* intermetallic ScPd₅In₂ (I4/mmm), neutral point defect Nᵢ, 32 atoms per supercell: PBEsol density of states within about 0.4 eV of the Fermi energy 0.328 states/eV per atom
* intermetallic AuCu₂ (P6₃/mmc), point defect Ag_Au, with 25% silver: r2SCAN+SOC density of states within about 0.4 eV of the Fermi energy 0.304 states/eV per atom
* calcium iridium silver carbide Ca₂IrAgC (P4/mmm), neutral point defect V_C, 30 atoms per supercell: r2SCAN+SOC density of states within about 0.4 eV of the Fermi energy 0.406 states/eV per atom
* intermetallic Rh₄NiPdZn₆ (I4/mmm): r2SCAN density of states within about 0.4 eV of the Fermi energy 0.522 states/eV per atom, mixing enthalpy with respect to P4/mmm Rh₂PdZn₃ and P4/mmm Rh₂NiZn₃ 10.90 meV atom⁻¹
* InGaNAs (Pmm2), neutral point defect Gaᵢ, 32 atoms per supercell: PBEsol density of states within about 0.4 eV of the Fermi energy 0.157 states/eV per atom
* intermetallic Sc₃Rh₂In₃ (P6̄2m), point defect Ir_Rh, 1 in every 6 substituted: HISS density of states within about 0.4 eV of the Fermi energy 0.432 states/eV per atom
* intermetallic MnFe₃PdNi (Pm): LDA density of states within about 0.4 eV of the Fermi energy 1.216 states/eV per atom, degree of spin polarisation around E_F -31.31 %
* ordered Mg₁.₅Zn₀.₅In (P4/mmm), neutral point defect Mg_In, 24 atoms per supercell: M06-SX density of states within about 0.4 eV of the Fermi energy 0.308 states/eV per atom
* HfRh2Ga (I4/mmm), Ru substituting for Rh, 1 in 16: HSE03 density of states within about 0.4 eV of the Fermi energy 0.214 states/eV per atom
* zirconium rhodium arsenide Zr₆RhAs₂ (P31m), neutral point defect Nᵢ, 27 atoms per supercell: mBEEF density of states within about 0.4 eV of the Fermi energy 0.649 states/eV per atom
* La3Rh4Ga2 (C2/m), neutral Rh vacancy (next to 3 Ga, 4 La and 3 Rh), 27-atom cell: HSE06 density of states within about 0.4 eV of the Fermi energy 0.509 states/eV per atom
* intermetallic PtPd₂In (P4/mmm): LDA (VWN) density of states within about 0.4 eV of the Fermi energy 0.786 states/eV per atom
* Ir2RhCo4Ni (P4/mmm), neutral Rh-on-Ir antisite (next to 8 Co and 4 Ni), 32-atom cell: r2SCAN density of states within about 0.4 eV of the Fermi energy 0.916 states/eV per atom, degree of spin polarisation around E_F -49.28 %, largest atomic spin magnetic moment 2.177 μ_B
* intermetallic Sc₄Ag₂LiMg (Amm2): r2SCAN density of states within about 0.4 eV of the Fermi energy 0.933 states/eV per atom
* ordered PtSe₁.₅Te₀.₅ (P3m1), neutral point defect Se_Pt (site 3 of 4), 36 atoms per supercell: r2SCAN density of states within about 0.4 eV of the Fermi energy 0.268 states/eV per atom
* Zr2Ir3In2 (R-3m), Pt substituting for Ir (11-fold site), 8.33% Pt: PBEsol density of states within about 0.4 eV of the Fermi energy 0.362 states/eV per atom
* Sc₄InGeC₂ (P6̄m2), neutral point defect V_C, 32 atoms per supercell: HSE06 density of states within about 0.4 eV of the Fermi energy 0.259 states/eV per atom
* Sn₂Si₇C (R3m), neutral point defect C_Si (site 5 of 7), 40 atoms per supercell: HSE06 density of states within about 0.4 eV of the Fermi energy 0.073 states/eV per atom
* rhenium phosphide Re₃P₄ (P1̄), neutral point defect V_P (next to 5 Re), 35 atoms per supercell: HSE06 density of states within about 0.4 eV of the Fermi energy 0.309 states/eV per atom
* intermetallic W₂Mo (Cmmm), neutral point defect V_W (next to 4 Mo and 4 W), 24 atoms per supercell: r2SCAN-L density of states within about 0.4 eV of the Fermi energy 0.594 states/eV per atom
* intermetallic AgCu₆ (R3̄), neutral point defect V_Cu, 28 atoms per supercell: PBEsol density of states within about 0.4 eV of the Fermi energy 0.311 states/eV per atom
* Au (Fm-3m), Mg substituting for Au, 1 in 27: LDA density of states within about 0.4 eV of the Fermi energy 0.293 states/eV per atom
* YB₂C₂ (I4/mcm), point defect Sr_Y, 1 in every 8 substituted: HSE06 density of states within about 0.4 eV of the Fermi energy 0.140 states/eV per atom
* intermetallic Mg₅RhAg (P4/mmm), point defect Au_Ag, 1 in every 4 substituted: PBEsol density of states within about 0.4 eV of the Fermi energy 0.409 states/eV per atom